LiMg<sub>4</sub>AlV<sub>4</sub>O<sub>10</sub> (space group P-1) by r2SCAN+U → maximum local moment m<sub>max</sub> 2.17 μB, magnetization 0.00 T, FM stabilisation energy against the most favourable competing order -217 meV per magnetic atom